Simulation summary

oxygen interstitial near the heterointerface of an amorphous HfO<sub>2</sub> film on amorphous Al<sub>2</sub>O<sub>3</sub>, in a-HfO<sub>2</sub> 3.2 Å from interface 2, nearest neighbours 1 Al + 1 Hf + 1 O when q = +2, 1 Al + 2 Hf when q = -2 by HSE (remark: one site in one model; the glass itself may hold the carrier; includes a wider rearrangement of the stack; not converged with the cell's size; its depth differs with its charge; this method missed its lab check; includes rebonding) → vertical level above valence band of amorphous HfO2 (charge +2 to +1) 5.21 eV, relaxation energy after the vertical transition (charge +2 to +1) 4.61 eV, mass-weighted displacement ΔQ between the charge states (+2/+1) 34.7 amu^½ Å